DFT results

Formula  Symmetry  System  Theory  Remark  Result
oxidation by aqueous H₂O₂ of the Ge–H bond in SiGe modeled as a Ge(SiH₃)₂(OH)–H cluster  -  oxidation by a one-step mechanism, 1 mol dm⁻³ etchant, 3 explicit water molecules added  ωB97M-V/SMD//B3LYP-D4  this method missed its lab check  Gibbs energy of the reactant complex relative to the separated reactants (25 °C) 20.4 kJ/mol; Gibbs energy of the product complex relative to the separated reactants (25 °C) -362.6 kJ/mol
GaAs  F-43m  under a constant hydrostatic pressure of 4 GPa, in shear on (111) along [11-2], other stresses relaxed, stress and strain counted from the hydrostatic state  DFT (r2SCAN)  -  strain enthalpy (at 1.4% shear strain) 0.5 meV/atom; strain enthalpy (at 3.5% shear strain) 3.2 meV/atom; strain enthalpy (at 7% shear strain) 12.3 meV/atom; strain enthalpy (at 10.5% shear strain) 26.6 meV/atom; strain enthalpy (at 14% shear strain) 45.4 meV/atom; strain enthalpy (at 17.5% shear strain) 67.8 meV/atom
slab model of the antipolar orthorhombic Pbca Hf₀.₅Zr₀.₅O₂ (010) surface (free-standing, 6 cation layers)  -  indexed on a 10.0 × 5.2 × 5.1 Å cell, Hf and Zr in alternate planes, in-plane lattice relaxed, with areas as cut, bare  one-shot HSE06 on r2SCAN+rVV10 orbitals and geometries  this method missed its lab check; the k-mesh can miss a band edge  ionisation energy (from the bulk band edge, face with the higher vacuum level) 9.87 eV; ionisation energy (from the bulk band edge, face with the lower vacuum level) 9.03 eV
amorphous indium gallium zinc oxide with an atomic ratio of In:Ga:Zn = 2:1:1  -  O atom (neighbours Zn at 1.96 Å (which has 4 O), In at 2.09 Å (6 O), In at 2.10 Å (6 O)), pristine, quenched model 2, 1 eV broadening, energies calibrated against the measured ZnO peak  r2SCAN with a full core hole  not checked against measurements; a learned potential made the glass  peak cross-section of the O K-edge absorption (1st of 2 peaks) 1.01 Mb; peak cross-section of the O K-edge absorption (2nd of 2 peaks) 0.98 Mb
Al1 As1  -  Al(As), lowest-energy configuration for each charge state  DFT (r2SCAN)  not checked against measurements  transition level above valence band (0/-1) 0.98 eV; pressure coefficient of the transition level's height above the valence band (0/-1) 7 meV/GPa; pressure coefficient of the transition level's depth below the conduction band (0/-1) -26 meV/GPa
HBr adsorption on GaN(0001) covered by OH on 0.75 and H₂O on 0.25 of the top Ga atoms  -  molecular adsorbate, areal density 0.95 nm⁻²  rev-vdW-DF2//r2SCAN+rVV10  not checked against measurements; the slab has an unscreened polarization field; the surface is metastable, as it has a lower form; at best metastable, as a reacted form is lower in r2SCAN+rVV10  adsorption energy (negative if bound) -0.21 eV
Aurivillius-phase SrBi₂Ta₂O₉  Cmc2₁  Hf(Bi)  DD-RSH-CAM  a further charge may be stable; this method missed its lab check  highest stable charge 1 e; lowest stable charge 0.00 e
the reaction Ni(tmeda)Cl2* + SiI3* → Ni(tmeda)Cl* + SiClI3* on Ni/Si-terminated NiSi(111)  -  tmeda: tetramethylethylenediamine  optB88-vdW//rev-vdW-DF2  this method puts whole depositions too far uphill  reaction energy (each species adsorbed separately) -0.24 eV